Hf₃O₈V [C2/m]
functional: r2SCAN
magnetization M: 0.08 μ_B/atom

GeO₁₆Si₆Sn [C2/m]
functional: rigid-ion Morse (force field)
bulk modulus B: 286 GPa